DFT results

Crystal & Case & Functional & Remark & Result \\
\hline
reaction TiCpCl2* → TiCl2* + (Cp)* on Si/Ti-terminated C54-TiSi2(131) (axes a < b < c) & - & optB88-vdW//rev-vdW-DF2 & this method puts whole depositions too far uphill & surface reaction energy ΔE, each adsorbate in its own cell -0.22 eV \\
amorphous indium gallium zinc oxide with an atomic ratio of In:Ga:Zn = 1:2:1 & O atom (bonded to 2 In and 2 Ga; 3.06 Å from the defect) at interstitial H (charge +1; as a hydroxyl; nearest metals Ga at 2.5 Å, Ga at 2.5 Å, Zn at 2.9 Å, In at 3.0 Å and In at 3.9 Å) & HSE06 on r2SCAN geometries & such values missed their lab check; a learned potential made the glass & nuclear quadrupole coupling constant C_Q of ¹⁷O -3.02 MHz \\